With r²SCAN+rVV10, we obtain for a free-standing (110) film of 8 cation layers cut from polar orthorhombic (Pca21) HfO2 (polar axis c, with 1 HCl taken up on each face per 36 Å² cell) (remark: not checked against measurements) a layer-averaged cation Bader charge (cation layer 1 from the surface, mean of top and bottom) of 2.61 e, a layer-averaged cation Bader charge (cation layer 2 from the surface, mean of top and bottom) of 2.66 e, a layer-averaged cation Bader charge (cation layer 3 from the surface, mean of top and bottom) of 2.66 e and a layer-averaged cation Bader charge (cation layer 4 from the surface, mean of top and bottom) of 2.66 e.

With r²SCAN+rVV10, we obtain for a freestanding (0001)-oriented film of wurtzite AlN (P63mc, 3 cation layers thick) (2×2 cell, with 1 × (N³⁻ added on the positive face and N³⁻ taken off on the negative face) per 33 Å² cell) (remark: not checked against measurements) an average cation Bader charge in cation layer 1 (counted from the positive polar surface) of 2.37 e, an average cation Bader charge in cation layer 2 (counted from the positive polar surface) of 2.41 e and an average cation Bader charge in cation layer 3 (counted from the positive polar surface) of 2.28 e.

With r²SCAN+rVV10, we obtain for an unsupported 6-cation-layer slab model of the brookite TiO2 (001) surface (orientation given for a 9.2 × 5.4 × 5.1 Å bulk cell, top and bottom each with 2 × (O exchanged for 2 F) per 50 Å²) (remark: not checked against measurements) an average cation Bader charge in cation layer 1 (counted from the surface with the higher vacuum level) of 2.35 e, an average cation Bader charge in cation layer 2 (counted from the surface with the higher vacuum level) of 2.35 e, an average cation Bader charge in cation layer 3 (counted from the surface with the higher vacuum level) of 2.35 e, an average cation Bader charge in cation layer 4 (counted from the surface with the higher vacuum level) of 2.35 e, an average cation Bader charge in cation layer 5 (counted from the surface with the higher vacuum level) of 2.34 e and an average cation Bader charge in cation layer 6 (counted from the surface with the higher vacuum level) of 2.35 e.

Calculations on a slab model of the tetragonal Hf0.5Zr0.5O2 (112) surface (P42/nmc, free-standing, 8 cation layers) ((hkl) in the 3.6 × 3.6 × 5.2 Å cell setting, Hf/Zr ordered in alternate planes, 1×2 in-plane supercell, no adsorbates) with r²SCAN+rVV10 (remark: not checked against measurements; the film left that phase as it relaxed, and what it became depends on the search) yield a layer-averaged cation Bader charge (cation layer 1 from the surface, mean of top and bottom) of 2.59 e, a layer-averaged cation Bader charge (cation layer 2 from the surface, mean of top and bottom) of 2.66 e, a layer-averaged cation Bader charge (cation layer 3 from the surface, mean of top and bottom) of 2.67 e and a layer-averaged cation Bader charge (cation layer 4 from the surface, mean of top and bottom) of 2.67 e.

Calculations on a free-standing (-101) slab of monoclinic (P21/c) ZrO2 with 3 cation layers (no adsorbates) with r²SCAN+rVV10 (remark: not checked against measurements; the film left that phase as it relaxed, and what it became depends on the search) yield a layer-averaged cation Bader charge (cation layer 1 from the surface, mean of top and bottom) of 2.60 e and a layer-averaged cation Bader charge (cation layer 2 from the surface, mean of top and bottom) of 2.65 e.

With r²SCAN+rVV10, we obtain for a substrate-free film of 7 cation layers cut parallel to (001) from crystalline SnO2 of the α-PbO2 structure type (Pbcn) (Miller indices referred to a 4.7 × 5.7 × 5.2 Å cell, clean surface) (remark: not checked against measurements) a layer-averaged cation Bader charge (cation layer 1 from the surface, mean of top and bottom) of 2.47 e, a layer-averaged cation Bader charge (cation layer 2 from the surface, mean of top and bottom) of 2.59 e, a layer-averaged cation Bader charge (cation layer 3 from the surface, mean of top and bottom) of 2.59 e and a layer-averaged cation Bader charge (cation layer 4 from the surface, mean of top and bottom) of 2.60 e.

With r²SCAN+rVV10, we obtain for a free-standing rutile (P42/mnm) GeO2(100) slab with 2 cation layers (no adsorbates) (remark: not checked against measurements; the film left that phase as it relaxed, and what it became depends on the search) a layer-averaged cation Bader charge (cation layer 1 from the surface, mean of top and bottom) of 2.47 e.

With r²SCAN+rVV10, we obtain for a freestanding (0001)-oriented α-Al2O3 (corundum structure, R-3c) film 8 cation layers thick (indexed with a = 4.8 Å, b = 4.8 Å, c = 13.0 Å, O adatoms in a peroxo configuration, 1 per 20 Å² cell on each face) (remark: not checked against measurements) a layer-averaged cation Bader charge (cation layer 1 from the surface, mean of top and bottom) of 2.49 e, a layer-averaged cation Bader charge (cation layer 2 from the surface, mean of top and bottom) of 2.52 e, a layer-averaged cation Bader charge (cation layer 3 from the surface, mean of top and bottom) of 2.52 e and a layer-averaged cation Bader charge (cation layer 4 from the surface, mean of top and bottom) of 2.52 e.

With r²SCAN+rVV10, we obtain for a free-standing (100) nanosheet of β-Ga2O3 (C2/m) containing 6 layers of cations (indexed on a 12.2 × 3.0 × 5.8 Å cell, 2×1 cell, with 2 × (O replaced by NH) on each face per 35 Å² cell) (remark: not checked against measurements) a layer-averaged cation Bader charge (cation layer 1 from the surface, mean of top and bottom) of 1.83 e, a layer-averaged cation Bader charge (cation layer 2 from the surface, mean of top and bottom) of 1.96 e and a layer-averaged cation Bader charge (cation layer 3 from the surface, mean of top and bottom) of 1.96 e.